At the MS-PBEl level, a (0001)-oriented surface of hcp Ba (3.6 Å thick) (remark: doubtful) shows a work function φ of 1.99 eV. As measured, Ba (Im-3m) has a work function of 2.52 eV (thermionic).

At the DFT-HSE06 level, a (10-10)-oriented surface of hexagonal InNi2Mg (P63/mmc, hexagonal) (3.7 Å thick) (remark: doubtful) shows a work function φ of 4.43 eV.

At the DFT-PBEsol level, a (0001)-oriented surface of rhombohedral Rh4FeSi2 (R-3m, rhombohedral) (19.9 Å thick) shows a work function φ of 4.49 eV.

According to DFT (LDA), a (1 0 0)-oriented surface of tetragonal SnIn2Ti5 (I4/mmm, tetragonal) (4.1 Å thick) has a work function φ of 4.25 eV.

According to HSEsol, a (1 0 0)-oriented surface of tetragonal InMg2SrGe (I4mm, tetragonal) (9.1 Å thick) has a work function φ of 3.39 eV.

At the DFT-HSE06 level, the (10-10) surface of Ti2Co3Si (P63/mmc) (12.4 Å film) shows a work function φ of 4.09 eV.

At the r2SCAN+SOC level, a (0 1 0)-oriented surface of orthorhombic TiCuGe (Pnma, orthorhombic) (9.5 Å thick) shows a work function φ of 4.44 eV.

According to DFT (LDA), a (100) thin film of GaPd2Y (t ≈ 7 Å, outermost Ga atoms replaced with In) has a work function φ of 4.64 eV.

According to GAM, a (1 1 0)-oriented surface of tetragonal Ni4ScMg3 (P4/mmm, tetragonal) (4.4 Å thick) has a work function φ of 3.26 eV.

At the DFT-PBEsol level, a (10-10)-oriented surface of hexagonal LiC6 (P6/mmm, hexagonal) (3.7 Å thick) shows a work function φ of 6.22 eV.

According to DFT-HSE06, a (100) thin film of ordered Hf0.5Ti0.5C (t_film ≈ 10 Å, surface ∥ parent {110}_cubic, outermost Ti → Cr) has a work function φ of 3.87 eV.

At the r2SCAN+SOC level, the (100) surface of Pd3Se (Cmcm) (11.5 Å film) shows a work function φ of 4.20 eV.

At the SG4 level, a (110) thin film of AlLa2Si (thickness: approx. 10 Å, indexing: ordered cell) shows a work function φ of 2.67 eV.

At the DFT-PBEsol level, a (11-20)-oriented surface of rhombohedral AlPt2Ba2 (R-3m, rhombohedral) (6.5 Å thick) shows a work function φ of 2.40 eV.

According to DFT-r2SCAN, the (110) surface of HfGe2 (Cmcm) (11.0 Å film) has a work function φ of 3.33 eV.

According to DFT-PBEsol, a (1 0 0)-oriented surface of orthorhombic NiS2 (Pnnm, orthorhombic) (9.0 Å thick) has a work function φ of 5.18 eV.